{"formula": "the aqueous cleavage of the Si-Sb bond of SiH2(OH)-SbH2 (a cluster model of antimony-doped silicon) by NH2O⁻", "case": "3 further explicit waters, etchant at 1 mol/L, associative path", "xc": "ωB97M-V/SMD//B3LYP-D4", "remark": "this method missed its lab check", "Gibbs energy of the reactant complex relative to the separated reactants (25 °C) [kJ/mol]": -19.7, "Gibbs energy of the first transition state relative to the separated reactants (Si-O forms, 25 °C) [kJ/mol]": 15.7, "Gibbs energy of the first intermediate relative to the separated reactants (adduct, 25 °C) [kJ/mol]": -31.4, "Gibbs energy of the second transition state relative to the separated reactants (Si-Sb breaks, 25 °C) [kJ/mol]": -20.7, "Gibbs energy of the second intermediate relative to the separated reactants (with the bond broken and a new group on the center, 25 °C) [kJ/mol]": -50.4, "Gibbs energy of the third transition state relative to the separated reactants (H transfer, 25 °C) [kJ/mol]": -18.5}
{"formula": "aqueous Hf(OH)3-OHf(OH)3 + HF reaction (Hf–O cleavage, HfO2 cluster model)", "case": "1 supplementary explicit water, [etchant] 1 mol/L, the new group coordinating to the metal as the first step", "xc": "PBE0-D3(BJ)/SMD//B3LYP-D4", "remark": "this method missed its lab check; includes the metal's uptake of water; the metal may hold too few waters; forms with a further bridge, which can be much lower, were left out", "Gibbs energy of the reactant complex relative to the separated reactants (25 °C) [kJ/mol]": -19.2, "Gibbs energy of the first transition state relative to the separated reactants (Hf-F forms and H transfer, 25 °C) [kJ/mol]": -4.4, "Gibbs energy of the first intermediate relative to the separated reactants (with the bond whole and a new group other than water on the metal, 25 °C) [kJ/mol]": -73.8, "Gibbs energy of the second transition state relative to the separated reactants (H transfer, 25 °C) [kJ/mol]": -33.9, "Gibbs energy of the second intermediate relative to the separated reactants (with the bond whole and a new group other than water on the metal, 25 °C) [kJ/mol]": -71.9, "Gibbs energy of the third transition state relative to the separated reactants (Hf-O breaks, 25 °C) [kJ/mol]": -12.3}
{"formula": "the aqueous oxidation of the Si-Sb bond of SiH2(OH)-SbH2 (a cluster model of antimony-doped silicon) by H2SO5", "case": "3 further explicit waters, etchant at 1 mol/L, its parts already together, one-step oxidation", "xc": "ωB97M-V/SMD//B3LYP-D4", "remark": "this method missed its lab check", "Gibbs energy of the reactant complex relative to the separated reactants (25 °C) [kJ/mol]": 16.9, "Gibbs energy of the transition state relative to the separated reactants (Si-O forms, Sb-O forms, Si-Sb breaks, O-O breaks and 2 H transfers, 25 °C) [kJ/mol]": 67.4, "Gibbs energy of the product complex relative to the separated reactants (25 °C) [kJ/mol]": -439.9}
{"formula": "the aqueous cleavage of the Si-O bond of SiH(CH3)2-OSiH3 (a cluster model of a silylated oxide or low-k film) by HF", "case": "3 further explicit waters, etchant at 1 mol/L, associative path", "xc": "PBE0-D3(BJ)/SMD//B3LYP-D4", "remark": "this method missed its lab check", "Gibbs energy of the reactant complex relative to the separated reactants (25 °C) [kJ/mol]": 26.1, "Gibbs energy of the intermediate relative to the separated reactants (adduct, 25 °C) [kJ/mol]": 83.7, "Gibbs energy of the second transition state relative to the separated reactants (Si-O breaks and 2 H transfers, 25 °C) [kJ/mol]": 84.9, "Gibbs energy of the product complex relative to the separated reactants (25 °C) [kJ/mol]": 21.9}
{"formula": "aqueous Al(OH)2(H2O)-AsH2 + H3PO4 reaction (Al–As cleavage, AlAs cluster model)", "case": "3 additional explicit waters, etchant concentration 1 mol/L, via initial coordination of the entering group to the metal", "xc": "PBE0-D3(BJ)/SMD//B3LYP-D4", "remark": "this method missed its lab check; includes the metal's uptake of water; the metal may hold too few waters", "Gibbs energy of the reactant complex relative to the separated reactants (25 °C) [kJ/mol]": -23.9, "Gibbs energy of the first transition state relative to the separated reactants (Al-O forms, 25 °C) [kJ/mol]": 5.6, "Gibbs energy of the first intermediate relative to the separated reactants (with the bond whole and a new group other than water on the metal, 25 °C) [kJ/mol]": 6.9, "Gibbs energy of the second transition state relative to the separated reactants (2 H transfers, 25 °C) [kJ/mol]": 4.9, "Gibbs energy of the second intermediate relative to the separated reactants (with the bond whole and a new group other than water on the metal, 25 °C) [kJ/mol]": -48.4, "Gibbs energy of the third transition state relative to the separated reactants (H transfer, 25 °C) [kJ/mol]": -9.6}
{"formula": "reaction of water with Si(SiH3)3-Cl (a cluster model for silicon previously etched with a halogen) that breaks the Si-Cl bond in aqueous solution", "case": "direct mechanism in pure water, no adduct, 6 extra explicit H2O", "xc": "ωB97M-V/SMD//B3LYP-D4", "remark": "this method missed its lab check", "Gibbs energy of the reactant complex relative to the separated reactants (25 °C) [kJ/mol]": 21.6, "Gibbs energy of the transition state relative to the separated reactants (Si-O forms, Si-Cl breaks and H transfer, 25 °C) [kJ/mol]": 31.7, "Gibbs energy of the product complex relative to the separated reactants (25 °C) [kJ/mol]": 3.1}
{"formula": "reaction of H3O⁺(aq) with the WO3 model cluster WO2(OH)-OWO2OH that hydrolyzes the W–O bond", "case": "no further explicit waters, etchant at 1 mol/L, hydrolysis", "xc": "PBE0-D3(BJ)/SMD//B3LYP-D4", "remark": "this method missed its lab check; includes the metal's uptake of water; the metal may hold too few waters; with so few waters the separated reactants lie too high, so the etchant seems too reactive; forms with a further bridge, which can be much lower, were left out", "Gibbs energy of the reactant complex relative to the separated reactants (25 °C) [kJ/mol]": -19.7, "Gibbs energy of the product complex relative to the separated reactants (25 °C) [kJ/mol]": 17.5}
{"formula": "the aqueous cleavage of the Si-N bond of Si(NH2)3-NH2 (a cluster model of silicon nitride) by NH3", "case": "3 further explicit waters, etchant at 1 mol/L, associative path", "xc": "PBE0-D3(BJ)/SMD//B3LYP-D4", "remark": "this method missed its lab check", "Gibbs energy of the reactant complex relative to the separated reactants (25 °C) [kJ/mol]": 11.7, "Gibbs energy of the first transition state relative to the separated reactants (Si-N forms, 25 °C) [kJ/mol]": 53.6, "Gibbs energy of the first intermediate relative to the separated reactants (adduct, 25 °C) [kJ/mol]": 50.3, "Gibbs energy of the second transition state relative to the separated reactants (H transfer, 25 °C) [kJ/mol]": 56.4, "Gibbs energy of the second intermediate relative to the separated reactants (adduct, 25 °C) [kJ/mol]": 54.2, "Gibbs energy of the third transition state relative to the separated reactants (H transfer, 25 °C) [kJ/mol]": 57.6}
{"formula": "Si–H bond of SiH(GeH3)2–H, a SiGe cluster model, cleaved by water with NH3 assisting, in water", "case": "with 3 extra explicit water molecules and 1 M etchant, via an associative route", "xc": "LC-ωPBE-D3(BJ)/SMD//B3LYP-D4", "remark": "this method missed its lab check", "Gibbs energy of the reactant complex relative to the separated reactants (25 °C) [kJ/mol]": 27.0, "Gibbs energy of the first transition state relative to the separated reactants (Si-O forms and H transfer, 25 °C) [kJ/mol]": 78.8, "Gibbs energy of the first intermediate relative to the separated reactants (adduct, 25 °C) [kJ/mol]": 70.5, "Gibbs energy of the second intermediate relative to the separated reactants (with the bond broken and a new group on the center, 25 °C) [kJ/mol]": 101.4, "Gibbs energy of the product complex relative to the separated reactants (25 °C) [kJ/mol]": -30.1}
{"formula": "HOAc-aided hydrolytic cleavage of Si-O in SiF3-OSi(OH)3 in water, SiF3-OSi(OH)3 being a cluster model of SiO2", "case": "with 3 extra explicit water molecules and 1 M etchant, via an associative route", "xc": "PBE0-D3(BJ)/SMD//B3LYP-D4", "remark": "this method missed its lab check", "Gibbs energy of the reactant complex relative to the separated reactants (25 °C) [kJ/mol]": 8.3, "Gibbs energy of the first transition state relative to the separated reactants (Si-O forms, 25 °C) [kJ/mol]": 16.2, "Gibbs energy of the first intermediate relative to the separated reactants (adduct, 25 °C) [kJ/mol]": 1.3, "Gibbs energy of the second transition state relative to the separated reactants (Si-O forms, 25 °C) [kJ/mol]": 33.5, "Gibbs energy of the second intermediate relative to the separated reactants (adduct, 25 °C) [kJ/mol]": 12.8, "Gibbs energy of the third intermediate relative to the separated reactants (adduct, 25 °C) [kJ/mol]": 27.0}
{"formula": "cleavage of the Sn–O bond in the tin-oxo resist model cluster Sn(CH3)2(OH)-OSn(OH)2CH3 by aqueous HCl", "case": "1 M pre-complexed etchant, +3 explicit H2O, new metal-ligand bond forms first", "xc": "ωB97M-V/C-PCM//B3LYP-D4", "remark": "this method missed its lab check; includes the metal's uptake of water; the metal may hold too few waters; forms with a further bridge, which can be much lower, were left out", "Gibbs energy of the reactant complex relative to the separated reactants (25 °C) [kJ/mol]": -72.0, "Gibbs energy of the intermediate relative to the separated reactants (with the bond whole and a new group other than water on the metal, 25 °C) [kJ/mol]": -69.2, "Gibbs energy of the product complex relative to the separated reactants (25 °C) [kJ/mol]": -59.9}
{"formula": "aqueous Mo–N bond cleavage by HF and H3O⁺ in the MoO2(OH)-NHMoO2OH cluster model of an oxidized molybdenum nitride surface", "case": "1 M pre-complexed etchant, +3 explicit H2O, new metal-ligand bond forms first", "xc": "LC-ωPBE-D3(BJ)/SMD//B3LYP-D4", "remark": "this method missed its lab check; includes the metal's uptake of water; the metal may hold too few waters; forms with a further bridge, which can be much lower, were left out", "Gibbs energy of the reactant complex relative to the separated reactants (25 °C) [kJ/mol]": -21.1, "Gibbs energy of the first transition state relative to the separated reactants (Mo-F forms and H transfer, 25 °C) [kJ/mol]": 6.1, "Gibbs energy of the intermediate relative to the separated reactants (with the bond whole and a new group other than water on the metal, 25 °C) [kJ/mol]": -55.2, "Gibbs energy of the second transition state relative to the separated reactants (Mo-N breaks, 25 °C) [kJ/mol]": -16.9, "Gibbs energy of the product complex relative to the separated reactants (25 °C) [kJ/mol]": -110.6}